When Ni2ScLi3 (No. 143) is calculated with r2SCAN meta-GGA, the formation energy is -0.2 eV atom⁻¹. We ran r2SCAN meta-GGA on RuRb2O4 (No. 62) and found that its ρ is 4.01 g cm⁻³, its E_hull (compound itself excluded from the hull) is -60 meV/atom and its crystal binding energy relative to isolated atoms is 4.21 eV atom⁻¹. When Cr4Li27N16 (No. 8) is calculated with r2SCAN meta-GGA, the formation energy is -0.7 eV atom⁻¹. We ran r2SCAN meta-GGA on CaB2TeO6 (No. 163) and found that its magnetic moment is 0.0 μ_B/atom.